Calculated properties

| formula | space group | system | method | remark | substitution energy E$_{sub}$ [eV] |
|---|---|---|---|---|---|
| CdZn4O5 | I-4m2 | Bi substituting for Cd, 1 in 5 | r²SCAN+rVV10 | - | 1.4 |
| MnRhBi$_{3}$ | C2/m | Re on the Mn site (Re$_{\mathrm{Mn}}$) (10-fold site), 1/6 substitution | PET-OMat-S (machine-learned potential) | - | 2.2 |
| PdNi4Cu3 | P2/c | Au substituting for Cu (site 1 of 2), 1 in 12 | r2SCAN | - | 0.2 |
| CuZn$_{8}$ | I4/mmm | In on the Zn site (In$_{\mathrm{Zn}}$) (next to 2 Cu and 10 Zn), 1/24 substitution | LDA | doubtful: it includes the strain energy of another functional's geometry | 1.0 |
| ZrTi$_{2}$Mo | P4/mmm | W on the Ti site (W$_{\mathrm{Ti}}$), 1/16 substitution | PET-OMat-S (machine-learned potential) | - | 0.0 |
| TiPdGe | P$\bar{6}$2m | Cd on the Ge site (Cd$_{\mathrm{Ge}}$) (next to 6 Pd and 3 Ti), 1/9 substitution | LDA | doubtful: it includes the strain energy of another functional's geometry | 1.9 |
| A15 Mo$_{3}$Sn | - | Lu on the Sn site (Lu$_{\mathrm{Sn}}$), 1/8 substitution | r2SCAN | - | 1.1 |
| Zr$_{5}$Pb$_{3}$P | P6$_{3}$/mcm | Se on the P site (Se$_{\mathrm{P}}$), 1/4 substitution | SevenNet-0 (machine-learned potential) | - | 0.4 |
| Ga$_{7}$P$_{4}$As$_{2}$Sb | R3m | In on the Ga site (In$_{\mathrm{Ga}}$) (site 3 of 7), 1/21 substitution | WC | doubtful: it includes the strain energy of another functional's geometry | 0.3 |
| Ba2Ag2SeTeF2 | P4mm | Br substituting for Se, 1 in 4 | LDA | doubtful: it includes the strain energy of another functional's geometry | 0.3 |
| YSc3In2N6 | P3m1 | O substituting for N (site 1 of 6), 1 in 24 | PBEsol | doubtful | -3.1 |
| Ba$_{2}$ZnSi$_{3}$ | Fmmm | Al on the Zn site (Al$_{\mathrm{Zn}}$), 1/4 substitution | vdW-DF-cx | doubtful: it includes the strain energy of another functional's geometry | 0.1 |